DFT results

five-coordinate site of α-AlF3(01-12), reaction Al* + pyridine(g) → Al(py)* (py = pyridine) at a top Al atom (originally bonded to 5 F), surface area of 1.92 nm² per cell / r2SCAN+rVV10 (remark: not checked against measurements) / ΔE of ligand uptake -2.26 eV
fluorinated (0001)-oriented alpha-phase Al2O3, fluorine areal density 15.3×10¹⁴ cm⁻², reaction Al(OCH3)* + F* + Si(CH3)3(OCH3)(g) → Al(OCH3)2* + SiF(CH3)3(g) at a top Al atom (originally bonded to 3 O and 3 F), surface area of 1.37 nm² per cell / HSE06-D3(BJ)//r2SCAN+rVV10 (remark: not checked against measurements; a state may be metastable) / ΔE of ligand uptake -0.28 eV
pristine amorphous HfO2 surface, reaction Hf(acac)2* + Hacac(g) → Hf(acac)3* + H* (on O) at a top Hf atom (originally bonded to 5 O), surface area of 1.19 nm² per cell / HSE06-D3(BJ)//r2SCAN+rVV10 (remark: not checked against measurements; a state may be metastable; crowded by its periodic images; one patch of a glass that a learned potential made) / ΔE of ligand uptake -1.15 eV
beta-ZrF4 (100), reaction Zr* + F* + SiI4(g) → ZrI* + SiFI3(g) at a top Zr atom (originally bonded to 6 F), surface area of 1.54 nm² per cell / rev-vdW-DF2//r2SCAN+rVV10 (remark: not checked against measurements) / ΔE of ligand uptake -0.09 eV